First-principles data

| Formula | Symmetry | Case | Theory | Formation enthalpy [eV atom⁻¹] | measured |
|---|---|---|---|---|---|
| O4 Se1 Sn2 | #44 | - | r2SCAN+rVV10 | -1.59 | - |
| C3 Nb2 Ta1 | #194 | no spin | r2SCAN | -0.66 | - |
| AuSn5Ge | P3m1 | - | r2SCAN | 0.00 | - |
| MgCrS2 | C2/c | - | r2SCAN | -1.21 | - |
| B2 Be3 C1 | #62 | - | r2SCAN | -0.06 | - |
| MgC | R-3m | - | r2SCAN+rVV10 | 0.05 | - |
| alpha-tin(II) selenide | - | - | r2SCAN | -0.46 | formation enthalpy -88.7 kJ/mol (298.15 K) |
| Pt1 Se2 Sr1 | #148 | - | r2SCAN | -1.12 | - |
| Co1 F4 Se2 Y2 | #10 | - | r2SCAN+rVV10 | -3.09 | - |
| F6 O1 Si1 Ti1 | #4 | - | r2SCAN+rVV10 | -3.47 | - |
| Ba6 Bi2 O11 | #1 | - | r2SCAN | -2.33 | - |
| Mn2Rh2S5 | C2/c | - | r2SCAN+rVV10 | -0.75 | - |
| Ga1 N5 Si1 Ti2 | #14 | - | r2SCAN | -1.29 | - |
| Ga1 Ni3 P3 | #31 | - | r2SCAN+rVV10 | -0.45 | - |
| Ge2 Ti5 | #11 | no spin | r2SCAN+rVV10 | -0.56 | - |
| In2 Mg1 O5 Sr1 | #58 | - | r2SCAN | -2.32 | - |
| Ga1 Rh1 Sb2 | #64 | no spin | r2SCAN+rVV10 | -0.24 | - |
| vanadium monoarsenide | #63 | - | r2SCAN | -0.66 | - |
| copper(I) borate | #155 | - | r2SCAN+rVV10 | -1.06 | - |
| Co1 F15 Fe4 | #11 | - | r2SCAN+U | -2.52 | - |
| P1 Sb1 V1 | #10 | - | r2SCAN+rVV10 | -0.44 | - |
| H1 Ru3 | #164 | - | r2SCAN | 0.12 | - |
| PdTa2O7 | P21/c | - | r2SCAN+rVV10 | -2.23 | - |
| Ga3 In1 S6 | #12 | - | r2SCAN+rVV10 | -0.78 | - |
| Ba2Zn3Se5 | Cmc21 | - | r2SCAN | -1.37 | - |
| C1 O4 Ta1 | #1 | - | r2SCAN+rVV10 | -2.26 | - |
| Ni1 Pd3 | #221 | - | r2SCAN | 0.03 | - |
| Hg2Cd3Se5 | R-3m | - | r2SCAN+rVV10 | -0.43 | - |
| Ta2 Te5 | #194 | - | r2SCAN+rVV10 | -0.21 | - |
| Mg2 N3 Nb1 | #70 | - | r2SCAN | -1.22 | - |
| delta-molybdenum mononitride | #186 | - | r2SCAN | -0.51 | MoN (phase not stated): formation enthalpy -70 kJ/mol |
| sodium tin tribromide | #161 | - | r2SCAN+rVV10 | -1.19 | - |